{"formula": "aeschynite-type YCrWO₆", "xc": "r2SCAN+U", "remark": "without LO-TO splitting", "highest optical phonon frequency at Γ [cm-1]": 886}
{"formula": "pyrochlore terbium titanate", "xc": "r²SCAN", "remark": "without LO-TO splitting", "highest optical phonon frequency at Γ [cm-1]": 780}
{"formula": "LiZn(SO4)F", "sg": "Pnma", "xc": "r²SCAN", "remark": "without LO-TO splitting", "highest optical phonon frequency at Γ [cm-1]": 1202}
{"formula": "monoclinic Na₆(PO₄)₂·H₂O", "sg": "C2/c, No. 15", "xc": "r²SCAN", "remark": "without LO-TO splitting", "highest optical phonon frequency at Γ [cm-1]": 3241}